According to r2SCAN, an O atom (bonded to 3 In and 1 Ga; 3.72 Å from the defect) at interstitial H (charge -1; as a hydroxyl; nearest metals In at 2.4 Å, Zn at 2.5 Å, Ga at 2.6 Å, Zn at 2.9 Å and In at 3.0 Å) in InGaZnO$_{4}$ (amorphous) (remark: such values missed their lab check; a learned potential made the glass; the structure isn't a minimum in HSE06; it may ionize in a larger cell; metals trap two of the electrons, and in HSE06 such forms are almost never as stable as charge +1) has a quadrupole coupling C_Q of ¹⁷O of -4.15 MHz and a field-gradient asymmetry η of 0.40.